DFT results

crystal; symmetry; case; theory; remark; result
Tl2Ag2GeTe4; Fmm2; (110) surface; DFT (r2SCAN); perhaps lowered by a distortion; E_surf 0.16 J/m²
tetragonal ordered InAs₀.₇₅P₀.₂₅; I4̄2m; -; r²SCAN+rVV10; -; "shear modulus 30 GPa; Young's modulus E 77 GPa"
rhombohedral ordered Cd₀.₈Zn₀.₂S; R3m; As(S); the study of a defect (r²SCAN, along one configuration coordinate); -; "full width at half-maximum (FWHM) of the defect-related PL band at room temperature 0.35 eV; Huang-Rhys factor of the defect 15.5"
Ti2FeRu4RhB2; P2/m; -; DFT (r2SCAN); -; "shear modulus 138 GPa; Young's modulus E 352 GPa"